Q: What does rev-vdW-DF2 give for solid SbBr3 (molecular crystal, space group Pnma) (remark: the crystal's bond lengths may be wrong, to judge by measurements)?
A: The average Sb–Br bond length is 2.603 Å, the shortest non-bonded Sb...Br distance between molecules is 3.52 Å, the nearest Sb–Sb distance between neighbouring molecules is 4.19 Å and the nearest Br–Br distance between neighbouring molecules is 3.67 Å.